{"compound": "freestanding (001)-oriented antipolar Pbca Hf0.5Zr0.5O2 thin film with a thickness of 6 cation layers", "system": "indexed on a 10.0 × 5.2 × 5.1 Å cell, Hf and Zr in alternate planes, bare, doped with 1 Ti for Hf per 53 Å² cell, dopants in the outermost cation layer", "method": "LDA on r²SCAN+rVV10 geometries", "remark": "the same calculation in r2SCAN+rVV10 missed its lab check", "segregation energy from the film's middle (negative if favorable) [eV per Ti]": -1.019}
{"compound": "unsupported 6-cation-layer HfO2 (111) slab cleaved from the monoclinic P21/c phase", "system": "bare film, 1 Hf replaced by Ti per 49 Å², dopants one cation layer below the surface", "method": "PBEsol on r²SCAN+rVV10 geometries", "remark": "the same calculation in r2SCAN+rVV10 missed its lab check", "segregation energy from the film's middle (negative if favorable) [eV per Ti]": -0.129}